Computed values

[DFT (r2SCAN)] hexagonal ZrO [P-62m], (10-11) surface: surface formation energy = 1.68 J m⁻²
[DFT-PBEsol] AgNbO3 [R3c], (11-20) surface: surface formation energy = 0.85 J m⁻²
[DFT (r2SCAN)] Y2Ru3Ir [R-3m], (0001) surface: surface formation energy = 2.01 J m⁻²
[DFT (r2SCAN)] Nb2Ru2Ti3(10-17) surface [No. 166]: surface formation energy = 2.46 J m⁻²
[DFT (r2SCAN)] Cd2TiGeO6 [P21/c], (010) surface: surface formation energy = 1.01 J m⁻²
[DFT (r2SCAN)] K2Pt8Rb(10-11) surface [No. 194]: surface formation energy = 1.09 J m⁻²
[DFT (r2SCAN)] scandium pyrogermanate(201) surface [No. 92] (remark: perhaps lowered by a distortion): surface formation energy = 1.31 J m⁻²
[DFT (r2SCAN)] Mg3O12S2Se(130) surface [No. 62]: surface formation energy = 0.64 J m⁻²
[DFT (r2SCAN)] FeMoSi(111) surface [No. 216], no spin: surface formation energy = 2.73 J m⁻²
[r²SCAN+rVV10] AgAsNa2(100) surface [No. 63]: surface formation energy = 0.49 J m⁻²
[r²SCAN+rVV10] AlGa5O9(0001) surface [No. 147]: surface formation energy = 1.45 J m⁻²
[DFT (r2SCAN)] Ga4O9Sc2(60-1) surface [No. 12]: surface formation energy = 0.96 J m⁻²
[DFT (r2SCAN)] Mg2O3Ti(10-12) surface [No. 187] (remark: may be polar): surface formation energy = 1.60 J m⁻²
[DFT (r2SCAN)] NbGaAl [Imm2], (110) surface: surface formation energy = 1.21 J m⁻²
[DFT (r2SCAN)] Al2O5Sr2(310) surface [No. 46]: surface formation energy = 1.21 J m⁻²
[r²SCAN+D4] tantalum triselenide(20-1) surface [No. 11]: surface formation energy = 0.23 J m⁻²
[DFT (r2SCAN)] Ag3Al2Cd(10-10) surface [No. 187]: surface formation energy = 0.80 J m⁻²
[DFT (r2SCAN)] GaSi23(310) surface [No. 223] (remark: perhaps lowered by a distortion): surface formation energy = 1.07 J m⁻²
[DFT (r2SCAN)] Al2Ni10Y5(11-2) surface [No. 8], no spin: surface formation energy = 1.62 J m⁻²
[DFT (r2SCAN)] PdRaSi(100) surface [No. 14]: surface formation energy = 0.46 J m⁻²
[DFT (r2SCAN)] Ga2N3Tl(010) surface [No. 36]: surface formation energy = 1.47 J m⁻²
[DFT (r2SCAN)] Ba8Sn3Sb4O24 [Cmmm], (241) surface: surface formation energy = 1.30 J m⁻²
[DFT (r2SCAN)] Mg2N3Ta(131) surface [No. 12]: surface formation energy = 1.27 J m⁻²
[r²SCAN+rVV10] InAsS4 [I-4], (211) surface: surface formation energy = 0.41 J m⁻²
[DFT (r2SCAN)] AgBaCdF3S3Sr2(113) surface [No. 115]: surface formation energy = 0.63 J m⁻²
[DFT (r2SCAN)] Mg3Te12TlZn8(100) surface [No. 1]: surface formation energy = 0.31 J m⁻²
[DFT-PBEsol] LiZrIrSi [F-43m], (331) surface (remark: may be polar): surface formation energy = 1.90 J m⁻²
[DFT (r2SCAN)] Ta2Au6Al [Fmmm], (001) surface: surface formation energy = 1.02 J m⁻²
[DFT (r2SCAN)] BeSe2Zn(120) surface [No. 26]: surface formation energy = 0.42 J m⁻²
[DFT (r2SCAN)] Tl2WO6 [Pbcn], (001) surface (remark: perhaps lowered by a distortion): surface formation energy = 0.68 J m⁻²
[DFT (r2SCAN)] RuIr2Zn9 [I4/mmm], (116) surface: surface formation energy = 1.46 J m⁻²
[r²SCAN+rVV10] AgCsTe(110) surface [No. 63] (remark: perhaps lowered by a distortion): surface formation energy = 0.22 J m⁻²